IrRh4Al5 (P4/m) by LAK → density of states within about 0.2 eV of the Fermi energy 0.239 states/eV per atom
Sc2GeSb (R-3m), using the Sc2SnSb cell parameters by r²SCAN → density of states within about 0.2 eV of the Fermi energy 0.546 states/eV per atom, Fermi velocity averaged over the Fermi surface 5.117 10⁵ m/s
MgAuIn (F-43m) by LDA+SOC → density of states within about 0.2 eV of the Fermi energy 0.395 states/eV per atom, Fermi velocity averaged over the Fermi surface 10.37 10⁵ m/s
Ga2InSb2 (P-3m1) by LDA → density of states within about 0.2 eV of the Fermi energy 0.381 states/eV per atom
PdAl2 (Fm-3m), +1.2% (001) biaxial strain by LAK → density of states within about 0.2 eV of the Fermi energy 0.374 states/eV per atom, Fermi velocity averaged over the Fermi surface 10.99 10⁵ m/s, E(ε) − E(0) 2.138 meV/atom, average in-plane stress (σxx + σyy)/2 (tensile > 0) 1.568 GPa
CaTi2Cu3 (P4/mmm), on the lattice of CaTi2Ir3 by MS1 → density of states within about 0.2 eV of the Fermi energy 0.685 states/eV per atom, DOS spin polarization near EF -0.31 %, largest single-site spin moment (m_max) 0.566 μB
La4Ga2O (I4/mmm) by GGA-PBEsol → density of states within about 0.2 eV of the Fermi energy 0.899 states/eV per atom, shear modulus (VRH average) 19.77 GPa, E_VRH 53.54 GPa, elastic modulus C11 123.1 GPa, elastic modulus C12 33.83 GPa, elastic modulus C13 42.79 GPa
α-yttrium dicarbide by rSCAN → density of states within about 0.2 eV of the Fermi energy 0.245 states/eV per atom, Fermi velocity averaged over the Fermi surface 9.565 10⁵ m/s